Q: What does HSE06 (partly with r²SCAN force constants) + T-matrix and Boltzmann transport give for Li_Mg in rock-salt magnesium oxide (-1 charge state, excluding phonon scattering by free carriers) (remark: the same calculation in r2SCAN missed its lab check on dopants that give free carriers; the defect's scattering is probably a little low)?
A: The threshold defect concentration (10% decrease in lattice thermal conductivity κ_lat, 300 K) is 1.2e+20 cm⁻³.

Q: What does HSE06 (partly with r²SCAN force constants) + T-matrix and Boltzmann transport give for As_O in wurtzite zinc oxide (P6₃mc) (neutral defect, S = 1/2, directionally averaged) (remark: the same calculation in r2SCAN missed its lab check; leaves out scattering by the defect's spin or reorientation)?
A: The threshold defect concentration (10% decrease in lattice thermal conductivity κ_lat, 300 K) is 4.1e+18 cm⁻³ and the threshold defect concentration (50% decrease in lattice thermal conductivity κ_lat, 300 K) is 7.8e+19 cm⁻³.

Q: What does PBEsol (partly with r²SCAN force constants) + T-matrix and Boltzmann transport give for Li on In's site in zinc-blende InAs (F-43m) (charge -2, no free-carrier scattering) (remark: the same calculation in r2SCAN missed its lab check on dopants that give free carriers; the defect's scattering is probably a little low; the change in the bonds probably reaches beyond the atoms calculated; the host's gap nearly or wholly closes in this functional)?
A: The threshold defect concentration (10% decrease in lattice thermal conductivity κ_lat, 300 K) is 6.2e+18 cm⁻³ and the threshold defect concentration (50% decrease in lattice thermal conductivity κ_lat, 300 K) is 9.7e+19 cm⁻³.

Task: estimate the r²SCAN + T-matrix and Boltzmann transport result for Sn_In in zinc-blende indium phosphide (+1 charge state, excluding phonon scattering by free carriers) (remark: this method missed its lab check on dopants that give free carriers; the defect's scattering is probably a little low).
Answer: threshold defect concentration (10% decrease in lattice thermal conductivity κ_lat, 300 K) 4.7e+19 cm⁻³ and threshold defect concentration (50% decrease in lattice thermal conductivity κ_lat, 300 K) 7.5e+20 cm⁻³

Task: estimate the r²SCAN + T-matrix and Boltzmann transport result for Ge_C in 4H-silicon carbide (P6₃mc) (4H structure, h site of the C sublattice, defect charge +1, 1 unpaired e⁻, scattering by free carriers omitted, mean over directions) (remark: this method missed its lab check on dopants that give free carriers; the defect's scattering is probably a little low; leaves out scattering by the defect's spin or reorientation; rough, as its electronic state depends on the k-points).
Answer: threshold defect concentration (10% decrease in lattice thermal conductivity κ_lat, 300 K) 1.6e+18 cm⁻³ and threshold defect concentration (50% decrease in lattice thermal conductivity κ_lat, 300 K) 3.6e+19 cm⁻³

Task: estimate the PBEsol (partly with r²SCAN force constants) + T-matrix and Boltzmann transport result for W_B in c-boron phosphide (net charge: +1, unpaired electrons: 2, free-carrier scattering omitted) (remark: the same calculation in r2SCAN missed its lab check on dopants that give free carriers; leaves out scattering by the defect's spin or reorientation; from a small supercell, whose images affect the defect strongly).
Answer: threshold defect concentration (10% decrease in lattice thermal conductivity κ_lat, 300 K) 1.1e+18 cm⁻³ and threshold defect concentration (50% decrease in lattice thermal conductivity κ_lat, 300 K) 1.8e+19 cm⁻³

Q: What does HSE06 (partly with r²SCAN force constants) + T-matrix and Boltzmann transport give for interstitial As in C (Fd-3m) (charge +1, 2 unpaired electrons, no free-carrier scattering) (remark: the same calculation in r2SCAN missed its lab check on dopants that give free carriers; leaves out scattering by the defect's spin or reorientation; from a small supercell, whose images affect the defect strongly)?
A: The threshold defect concentration (10% decrease in lattice thermal conductivity κ_lat, 300 K) is 6.9e+17 cm⁻³ and the threshold defect concentration (50% decrease in lattice thermal conductivity κ_lat, 300 K) is 1e+19 cm⁻³.

Task: estimate the HSE06 (partly with r²SCAN force constants) + T-matrix and Boltzmann transport result for Er_Ga in β-gallium(III) oxide (C2/m) (octahedral Ga position, charge q = 0, isotropic average) (remark: the same calculation in r2SCAN missed its lab check).
Answer: threshold defect concentration (10% decrease in lattice thermal conductivity κ_lat, 300 K) 2.8e+19 cm⁻³ and threshold defect concentration (50% decrease in lattice thermal conductivity κ_lat, 300 K) 7.3e+20 cm⁻³

Task: estimate the PBEsol (partly with r²SCAN force constants) + T-matrix and Boltzmann transport result for the aluminum monovacancy (V_Al) in AlSb (aluminum antimonide) (F4̄3m) (-3 charge state, excluding phonon scattering by free carriers) (remark: the same calculation in r2SCAN missed its lab check on dopants that give free carriers; the defect's scattering is probably a little low; the change in the bonds probably reaches beyond the atoms calculated; from a small supercell, whose images affect the defect strongly; a lower structure may have been missed; this charge state may not be the stable one).
Answer: threshold defect concentration (10% decrease in lattice thermal conductivity κ_lat, 300 K) 3e+18 cm⁻³ and threshold defect concentration (50% decrease in lattice thermal conductivity κ_lat, 300 K) 4.4e+19 cm⁻³

Q: What does r²SCAN + T-matrix and Boltzmann transport give for Si_As in zinc-blende boron arsenide (-1 charge state, excluding phonon scattering by free carriers) (remark: this method missed its lab check on dopants that give free carriers)?
A: The threshold defect concentration (10% decrease in lattice thermal conductivity κ_lat, 300 K) is 1e+18 cm⁻³ and the threshold defect concentration (50% decrease in lattice thermal conductivity κ_lat, 300 K) is 1.2e+19 cm⁻³.

Task: estimate the r²SCAN + T-matrix and Boltzmann transport result for Si_As in zinc-blende gallium arsenide (F4̄3m) (-1 charge state, excluding phonon scattering by free carriers) (remark: this method missed its lab check on dopants that give free carriers; the defect's scattering is probably a little low).
Answer: threshold defect concentration (10% decrease in lattice thermal conductivity κ_lat, 300 K) 6e+19 cm⁻³ and threshold defect concentration (50% decrease in lattice thermal conductivity κ_lat, 300 K) 9.8e+20 cm⁻³

Q: What does PBEsol (partly with r²SCAN force constants) + T-matrix and Boltzmann transport give for a vacancy on Hf's site in monoclinic HfO2 (P21/c) (charge -4, no free-carrier scattering, averaged over directions) (remark: the same calculation in r2SCAN missed its lab check on dopants that give free carriers; the defect's scattering is probably a little low; the change in the bonds probably reaches beyond the atoms calculated; the host's anharmonic force constants fit less well than usual; a lower structure may have been missed; this charge state may not be the stable one)?
A: The threshold defect concentration (10% decrease in lattice thermal conductivity κ_lat, 300 K) is 1.4e+19 cm⁻³ and the threshold defect concentration (50% decrease in lattice thermal conductivity κ_lat, 300 K) is 2e+20 cm⁻³.

Q: What does HSE06 (partly with r²SCAN force constants) + T-matrix and Boltzmann transport give for Pt_Al in sapphire (aluminum oxide) (direction-averaged, defect charge +1, carrier-phonon scattering not included) (remark: the same calculation in r2SCAN missed its lab check on dopants that give free carriers; the defect's scattering is probably a little low)?
A: The threshold defect concentration (10% decrease in lattice thermal conductivity κ_lat, 300 K) is 1.5e+19 cm⁻³ and the threshold defect concentration (50% decrease in lattice thermal conductivity κ_lat, 300 K) is 2.5e+20 cm⁻³.

Task: estimate the r²SCAN + T-matrix and Boltzmann transport result for In_Si in c-silicon (-1 charge state, excluding phonon scattering by free carriers) (remark: this method missed its lab check on dopants that give free carriers).
Answer: threshold defect concentration (10% decrease in lattice thermal conductivity κ_lat, 300 K) 3e+18 cm⁻³ and threshold defect concentration (50% decrease in lattice thermal conductivity κ_lat, 300 K) 7.1e+19 cm⁻³

Task: estimate the r²SCAN + T-matrix and Boltzmann transport result for Zr on B's site in BN (F-43m) (charge +1, no free-carrier scattering) (remark: this method missed its lab check on dopants that give free carriers; the defect's scattering is probably a little low).
Answer: threshold defect concentration (10% decrease in lattice thermal conductivity κ_lat, 300 K) 2.5e+18 cm⁻³ and threshold defect concentration (50% decrease in lattice thermal conductivity κ_lat, 300 K) 4.1e+19 cm⁻³

Task: estimate the PBEsol (partly with r²SCAN force constants) + T-matrix and Boltzmann transport result for P on As's site in zinc-blende AlAs (F-43m) (neutral) (remark: the same calculation in r2SCAN missed its lab check).
Answer: threshold defect concentration (10% decrease in lattice thermal conductivity κ_lat, 300 K) 2.2e+19 cm⁻³ and threshold defect concentration (50% decrease in lattice thermal conductivity κ_lat, 300 K) 3.7e+20 cm⁻³